Computed values

## missing O atom near the interface of amorphous HfO2 with amorphous InGaZn4O7, 1.0 Å into the amorphous HfO2 from interface 1, total charge 0, reaction: the O vacancy + H2 → 2 H on its cations
HSE06 + transition-state theory with a kT/h prefactor results
remark: one path at one site in one model; not checked against measurements
log10 of the backward rate constant in s⁻¹, including ZPE correction, at 125 °C: -8.0
log10 of the backward rate constant in s⁻¹, including ZPE correction, at 400 °C: 0.8

## a Ge dangling bond (backed by two Si and one Ge) near the interface of SiO2 on relaxed Si0.25Ge0.75(001), 1.4 Å into the Si0.25Ge0.75 from interface 1, total charge +1, reaction: Ge-H + H on an anion → bare Ge + H2
HSE06 + transition-state theory with a kT/h prefactor results
remark: one path at one site in one model; this method missed its lab check
log10 of the backward rate constant in s⁻¹, including ZPE correction, at 125 °C: 7.9
log10 of the backward rate constant in s⁻¹, including ZPE correction, at 400 °C: 10.2

## N dangling bond (backed by two Si) near the interface of Si3N4 on Si(001), 0.1 Å into the Si from interface 2, total charge +1, reaction: N-H → bare N + H in a nearby bond
HSE06 + transition-state theory with a kT/h prefactor results
remark: one path at one site in one model; the products have a lower arrangement; not checked against measurements
log10 of the backward rate constant in s⁻¹, including ZPE correction, at 125 °C: 8.7
log10 of the backward rate constant in s⁻¹, including ZPE correction, at 400 °C: 10.7

## dangling bond of N3≡Si• type near the Si3N4 interface with both polar faces of Al0.25Ga0.75N, 5.1 Å into the amorphous Si3N4 from interface 2, the N face, (000-1), of Al0.25Ga0.75N against Si3N4, total charge +1, reaction: Si-H + H on an anion → bare Si + H2
r2SCAN + transition-state theory with a kT/h prefactor results
remark: one path at one site in one model; the H2 is bound to the site; not checked against measurements
log10 of the backward rate constant in s⁻¹, including ZPE correction, at 125 °C: 5.2
log10 of the backward rate constant in s⁻¹, including ZPE correction, at 400 °C: 8.6

## Si dangling bond (three C back bonds) near the interface of SiO2 with the polar faces of 4H-SiC, 0.8 Å into the 4H-SiC from interface 1, the Si face, (0001), of 4H-SiC against SiO2, total charge 0, reaction: Si-H → bare Si + H in a nearby bond
HISS + transition-state theory with a kT/h prefactor results
remark: one path at one site in one model; the bonds that change differ from those named; an end point may not be fully relaxed; the path dips below its end; a lower spin state wasn't relaxed; the same calculation in HSE06 missed its lab check
log10 of the backward rate constant in s⁻¹, including ZPE correction, at 125 °C: -11.1
log10 of the backward rate constant in s⁻¹, including ZPE correction, at 400 °C: -1.1

## missing O atom near the interface of amorphous HfO2 with amorphous In3GaZn2O8, 0.0 Å into the amorphous HfO2 from interface 2, total charge 0, reaction: the O vacancy + H2 → 2 H on its cations
HISS + transition-state theory with a kT/h prefactor results
remark: one path at one site in one model; may include a change elsewhere in the stack; not checked against measurements
log10 of the backward rate constant in s⁻¹, including ZPE correction, at 125 °C: -0.9
log10 of the backward rate constant in s⁻¹, including ZPE correction, at 400 °C: 5.0

## a Si dangling bond (backed by two N and one O) near the interface of Si4O5N2 on Si(001), 1.9 Å into the amorphous Si4O5N2 from interface 1, total charge 0, reaction: Si• + NH3 → Si-NH2 + H
HISS + transition-state theory with a kT/h prefactor results
remark: one path at one site in one model; the bonds that change differ from those named; the released atom ends up bonded, not free; not checked against measurements
log10 of the backward rate constant in s⁻¹, including ZPE correction, at 125 °C: -5.2
log10 of the backward rate constant in s⁻¹, including ZPE correction, at 400 °C: 2.4

## O vacancy near the interface of HfO2 on SiO2 on Si(001), 0.1 Å into the amorphous HfO2 from interface 2, the first interface of SiO2 with HfO2, total charge +1, reaction: H in the O vacancy → the vacancy + H on a nearby anion
r2SCAN + transition-state theory with a kT/h prefactor results
remark: one path at one site in one model; the products have a lower arrangement; not checked against measurements
log10 of the backward rate constant in s⁻¹, including ZPE correction, at 125 °C: 7.6
log10 of the backward rate constant in s⁻¹, including ZPE correction, at 400 °C: 10.0

## SiO2 on Si0.75Ge0.25(001) strained to Si, Si dangling bond (backed by two Si and one Ge, a centre of the Pb family) near the interface, 0.9 Å into the Si0.75Ge0.25 from interface 1, total charge 0, reaction: Si• + NH3 → Si-NH2 + H
RPBE + transition-state theory with a kT/h prefactor results
remark: one path at one site in one model; the bonds that change differ from those named; the released atom ends up bonded, not free; may include a change elsewhere in the stack; the products have a lower arrangement; not checked against measurements
log10 of the backward rate constant in s⁻¹, including ZPE correction, at 125 °C: 8.9
log10 of the backward rate constant in s⁻¹, including ZPE correction, at 400 °C: 10.8

## unbroken, regular Si-O bond in the vicinity of the a-SiO2-on-a-InGaZnO4 interface (model no. 2), 2.1 Å into the amorphous SiO2 from interface 1, total charge 0, reaction: Si-O + H2 → Si-H + H-O
r2SCAN + transition-state theory with a kT/h prefactor results
remark: one path at one site in one model; may include a change elsewhere in the stack; not checked against measurements
log10 of the backward rate constant in s⁻¹, including ZPE correction, at 125 °C: 2.1
log10 of the backward rate constant in s⁻¹, including ZPE correction, at 400 °C: 6.8

## near-interface Ga dangling bond backed by three N, Al2SiO5 on GaN(0001), 0.9 Å into the GaN from interface 1, the Ga face, (0001), of GaN against Al2SiO5, total charge +1, reaction: Ga-H + H on an anion → bare Ga + H2
HSE06 + transition-state theory with a kT/h prefactor results
remark: one path at one site in one model; not checked against measurements
log10 of the backward rate constant in s⁻¹, including ZPE correction, at 125 °C: 10.9
log10 of the backward rate constant in s⁻¹, including ZPE correction, at 400 °C: 11.9

## an O vacancy near the interface of Hf0.5Zr0.5O2/SiO2 on Si(001), 0.1 Å into the amorphous Hf0.5Zr0.5O2 from interface 2, the first interface of SiO2 with Hf0.5Zr0.5O2, total charge 0, reaction: the O vacancy + H2 → 2 H on its cations
r2SCAN + transition-state theory with a kT/h prefactor results
remark: one path at one site in one model; not checked against measurements
log10 of the backward rate constant in s⁻¹, including ZPE correction, at 125 °C: -9.4
log10 of the backward rate constant in s⁻¹, including ZPE correction, at 400 °C: -0.1